CaNi2In2 (C2/m), (100) surface, no spin by r2SCAN -> work function 2.62 eV
Ru15IrSi16 (Fm-3m) by r2SCAN -> shear modulus 136 GPa, Young's modulus 352 GPa